[r2SCAN] MnPd4Cu4 (space group No. 139): density of states within about 0.4 eV of the Fermi level = 0.389 states/eV per atom, spin polarisation near the Fermi level = -6.46 %, largest spin moment on one atom = 4.074 μB
[HSE06] CsNaZnS2 (space group No. 15): volume = 26.7 Å³/atom
[PBEsol+D3(BJ)] SrS2O6 (space group No. 146), sheet, 4-layer stack: ionization energy = 7.97 eV
[r2SCAN] Zr4GaSi(101) (space group No. 124), 6.2-Å-thick slab: surface energy = 1.94 J/m2
[r2SCAN+SOC] Sc2InS (space group No. 160): density of states within about 0.2 eV of the Fermi level = 0.508 states/eV per atom, mean Fermi velocity = 3.716 10⁵ m/s
[HSE06] Ti4O5 (space group No. 87), titanium-site tin (SnTi), 1/16 substitution (remark: doubtful: the cell isn't fully relaxed): substitution energy = 5.73 eV
[vdW-DF2] La3Rh2CuIn3(10-10) (space group No. 189), 13.0-Å-thick slab (remark: doubtful: it includes the strain energy of another functional's geometry): surface energy = 0.78 J/m2
[r2SCAN] MgMnVP2O8F2 (space group P-1), neutral O vacancy (site 4 of 4), 30-atom cell, from the pure elements: defect formation energy = 4.60 eV